{"compound": "Ba2CaAs2", "space_group": "Cmc21", "system": "+1.2% biaxial strain in the (001) plane", "method": "PET-MAD-S 1.6 (machine-learned potential)", "strain energy [meV atom⁻¹]": 1.940, "mean in-plane stress σ∥ (positive = tensile) [GPa]": 0.717}
{"compound": "monoclinic Sn₂Pt₂S₇Se", "space_group": "Cm", "system": "uniaxially strained by +3% along [100], zero transverse strain", "method": "SevenNet-l3i5+D3(BJ) (machine-learned potential)", "strain energy [meV atom⁻¹]": 2.006, "uniaxial normal stress (compression negative) [GPa]": 0.987}